DFT results

Within DFT-r2SCAN, amorphous Zn65Mg22Ga13 oxide (remark: a learned potential made the glass) is found to have a static dielectric constant of 11.4.
Within DFT-r2SCAN, amorphous Hf49Sc35La16 oxide (remark: a learned potential made the glass) is found to have a static dielectric constant of 20.3.
a-Ge35Sb29Se36 was studied in DFT-r2SCAN (remark: a learned potential made the glass), where its static dielectric constant equals 29.0.
amorphous 81SiO2·13.7B2O3·5.4Al2O3 was studied in DFT-r2SCAN (remark: a learned potential made the glass), where its static dielectric constant equals 3.97.
Within DFT-r2SCAN, amorphous 72TiO2·28SiO2 (remark: a learned potential made the glass) is found to have a static dielectric constant of 16.4.
Within DFT-r2SCAN, amorphous 25.3In2O3·35.6SiO2·27.4SnO2·11.6Ga2O3 (remark: a learned potential made the glass) is found to have a static dielectric constant of 11.4.
Within DFT-r2SCAN, amorphous Si53K24B23 oxide (remark: a learned potential made the glass) is found to have a static dielectric constant of 5.20.
Within DFT-r2SCAN, amorphous SiYCaON (25.9 at.% Si, 8.4 at.% Y, 5.6 at.% Ca, 40.9 at.% O and 19.3 at.% N) (remark: a learned potential made the glass) is found to have a static dielectric constant of 10.7.
amorphous Si57H43 at 2.019 g/cm³ was studied in DFT-r2SCAN (remark: a learned potential made the glass), where its static dielectric constant equals 11.3.
Within DFT-r2SCAN, amorphous Ge22P15Se32S31 (remark: a learned potential made the glass) is found to have a static dielectric constant of 7.42.
Within DFT-r2SCAN, amorphous 88.9SiO2·7.8Al2O3·3.3P2O5 (remark: a learned potential made the glass) is found to have a static dielectric constant of 3.98.
Within DFT-r2SCAN, amorphous 50.3SiO2·19.5Al2O3·23.9TiO2·6.3B2O3 (remark: a learned potential made the glass) is found to have a static dielectric constant of 6.73.
Within DFT-r2SCAN, amorphous Sn38Zn35Ge27 oxide (remark: a learned potential made the glass) is found to have a static dielectric constant of 12.3.
amorphous Ge72Ti22Nb6 oxide was studied in DFT-r2SCAN (remark: a learned potential made the glass), where its static dielectric constant equals 8.68.
Within DFT-r2SCAN, amorphous 41.8Al2O3·58.2SrO (remark: a learned potential made the glass) is found to have a static dielectric constant of 10.3.
amorphous Hf33La26Al24Y17 oxide was studied in DFT-r2SCAN (remark: a learned potential made the glass), where its static dielectric constant equals 17.9.